Calculated properties

We ran GGA-PBEsol on a two-dimensional structure of ZrTeS4 and found that its calculated widest gap near the Fermi level is 1.239 eV and its calculated gap between filled and empty levels is 1.239 eV.